{"compound": "P-doped Σ13 (510)[001] symmetric tilt grain boundary of bcc Mo", "system": "interstitial, 1.32 solute atoms/nm²", "method": "LAK + Landauer transport", "remark": "the same calculation in r2SCAN missed its lab check on pure metals' clean boundaries; the functionals differ widely on the added resistance; may not be converged", "increase in resistance-area product over the clean boundary [fΩ m²]": 0.007, "specific resistance (resistance × area) [fΩ m²]": 0.632, "mean electron reflectance [%]": 42.9, "conductance per area from the Landauer formula [×10¹⁵ S/m²]": 0.6796}
{"compound": "reactant adduct of the vapor-phase abstraction step ScBr3 + SiH3 → ScBr2 + SiH3Br", "system": "spin-1/2 state", "method": "ωB97M-V//ωB97X-D3(BJ)", "remark": "not checked against measurements", "relative enthalpy at 298 K (vs. separated reactants) [kJ/mol]": -47.7}
{"compound": "formation of the CHClBr⁺/Br⁻ ion pair in electron collisions with free CHClBr2 molecules", "method": "r²SCAN-D4//ωB97X-D3(BJ)", "remark": "not checked against measurements", "thermochemical threshold E_th(0 K) [eV]": 7.27}
{"compound": "gas-phase reaction Sb(OiPr)3 + NH3 → Sb(NH2)(OiPr)2 + iPrOH", "method": "transition-state theory on ωB97M-V//PBE0-D3(BJ)", "remark": "not checked against measurements; the barrier from the reactants' complex may be much higher", "decadic logarithm of the rate per molecule (s⁻¹) at T = 200 °C with 100 Pa of the co-reactant": -4.8, "decadic logarithm of the rate per molecule (s⁻¹) at T = 300 °C with 100 Pa of the co-reactant": -3.6, "decadic logarithm of the rate per molecule (s⁻¹) at T = 400 °C with 100 Pa of the co-reactant": -2.7}
{"compound": "scission of the Si-N bond of Si(NHSiH3)2(NH2)-NH2 (a Si3N4 model cluster) by HF2⁻ in aqueous solution", "system": "3 additional explicit H₂O, etchant at 1 mol L⁻¹, associative reaction path", "method": "ωB97M-V/SMD//B3LYP-D4", "remark": "this method missed its lab check", "reactant complex (RC) electronic energy relative to infinitely separated reactants [kJ/mol]": -48.9, "relative electronic energy of TS1 (Si–F bond forming, separated reactants = 0) [kJ/mol]": -45.5, "first-intermediate (adduct) electronic energy relative to the free reactants [kJ/mol]": -110.6, "electronic energy of the adduct intermediate IM2 with respect to the separated reactants [kJ/mol]": -110.9, "ΔE_elec of the Si–N bond-breaking transition state TS2 vs. separated reactants [kJ/mol]": -76.6, "product complex (PC) electronic energy relative to infinitely separated reactants [kJ/mol]": -128.4}
{"compound": "fluorine adatom on the (110) face of NiAl with both aluminum and nickel in the terminating layer", "method": "optB88-vdW//rev-vdW-DF2", "remark": "the same calculation in rev-vdW-DF2 missed its lab check", "adsorbate binding energy (negative = attractive) [eV]": -4.92, "formation energy relative to HF(g) and H2(g) [eV]": -1.13}
{"compound": "Cu(C2H5)_ads → Cu_ads + C2H5_ads on copper (111)", "method": "optB88-vdW//rev-vdW-DF2", "remark": "the same calculation in rev-vdW-DF2 missed its lab check", "forward barrier E_a,fwd, referenced to the adsorbed reactant [eV]": 0.52}
{"compound": "w-GaN:Sc with Sc at 66.7% of cation sites", "system": "cell relaxed to zero stress, single Sc32Ga16N48 SQS, all units switched together via the layered hexagonal phase", "method": "HSE06 on r²SCAN+rVV10 geometries", "remark": "not checked against measurements", "transition-state energy for polarization switching, relative to the initial polar state [meV per formula unit]": 10.6}